First-principles data

TiN(001)–amorphous HfO2–TiN(001) junction with O added at an areal density of 5.2 nm⁻², Ti atom (bonded to 5 N at 1.94 to 2.12 Å; 4.1 Å from the defect's centre; 0.3 Å into the electrode from the electrode's outer plane) at H on O's site (2.6 Å into the amorphous HfO2 from the electrode's outer plane) in a stack | PBEsol ΔSCF on r²SCAN geometries (remark: atoms' shifts narrowly missed their lab check; one small model of the interface; the stack has a lower, rebuilt form; atoms move off their sites) | Ti 2p chemical shift relative to the same atom in the absence of the defect: -0.53 eV | contribution of initial-state effects to the titanium 2p XPS shift compared with the same atom without the defect: -0.05 eV | screening part of the defect-induced Ti 2p core-level shift (same atom, with vs. without the defect): -0.48 eV